DFT results

Ru(CH$_2$CHCHCH$_2$)(CO)$_3$ (g) + 2 N$_2$H$_4$ (g) = Ru (s) + 4 HCN (g) + 3 CO (g) + 5 H$_2$ (g) was studied in ωB97M-V with measured sublimation enthalpies (remark: this method missed its lab check), where its reaction enthalpy at 298 K equals 4.19 eV. the reaction 2 Zn(C2H5)2(g) + MoO2F2(g) → Mo(s) + 2 Zn(C2H5)F(g) + C2H4(g) + 2 CO(g) + 3 H2(g) was studied in ωB97M-V with measured sublimation enthalpies (remark: this method missed its lab check), where its reaction enthalpy at 298 K equals 1.66 eV.